crystal & space group & method & result \\
\hline
Lu3O4Br & Cmcm & PBE & density 8.35 g/cm³; energy above competing phases 6 meV/atom; cohesive energy 6.56 eV/atom \\
MoSi₂ (moly disilicide) & F222 & PBE & net moment 0.00 μB per atom \\